DFT results

## CuNiTi [I4mm, no. 107], partner: Zn(0001)
a learned potential, on a structure that it relaxed and DFT didn't results
interfacial work of adhesion to (0001)-oriented zinc, with both relaxation and energies from an ML potential rather than DFT: 2.66 J m⁻²
wetting ratio W_ad/2γ with Zn(0001) (ML potential at its own optimized geometry, not DFT-optimized): 2.21
interface energy with Zn(0001) from a machine-learned potential (structure relaxed with that potential, not DFT): 0.12 J m⁻²

## Ta3TiC4 [Pm-3m, no. 221], partner: Zn(0001)
a learned potential, on a structure that it relaxed and DFT didn't results
interfacial work of adhesion to (0001)-oriented zinc, with both relaxation and energies from an ML potential rather than DFT: 1.46 J m⁻²
wetting ratio W_ad/2γ with Zn(0001) (ML potential at its own optimized geometry, not DFT-optimized): 1.212

## TiV3C4 [Pm-3m], partner: Zn(0001)
a learned potential, on a structure that it relaxed and DFT didn't results
interfacial work of adhesion to (0001)-oriented zinc, with both relaxation and energies from an ML potential rather than DFT: 1.34 J m⁻²
wetting ratio W_ad/2γ with Zn(0001) (ML potential at its own optimized geometry, not DFT-optimized): 1.117